First-principles data

| Crystal | Symmetry | System | Method | Remark | Result |
|---|---|---|---|---|---|
| Si(CN2)2 | Pn-3m | interstitial H | r²SCAN with HSE06 band edges | The perfect crystal gains by a distortion that a defect or a carrier set off in another calculation, so it is probably unstable at 0 K, and these numbers are for the undistorted form | donor level (+1/0) above Ev 2.53 eV; donor level (+1/0) below Ec 3.04 eV; acceptor level (0/-1) above Ev 2.63 eV; acceptor level (0/-1) below Ec 2.93 eV |
| TiSn4O10(112) | P-1, triclinic | terminated by 5 O, with Ti2Sn8O10 beneath | DFT (r2SCAN) | - | filled surface-state position with respect to the VB maximum 0.34 eV; unoccupied surface-state position below the conduction band edge 0.33 eV; half the trace of the surface stress tensor (tensile positive) 0.8 N/m |
| Ba4ZrN4(-113) | P-1, triclinic | BaN-terminated, with Ba2ZrN2, BaN and BaN beneath, from the bulk band edges | hybrid DFT (HSE06) | - | ionization potential (IP) 2.25 eV |
| Bi3InO6 | R-3, rhombohedral | substitutional Sn impurity at the Bi site (SnBi) | r²SCAN with HSE06 band edges | - | transition level (+1/-1) above Ev 2.23 eV; transition level (+1/-1) below Ec 1.16 eV |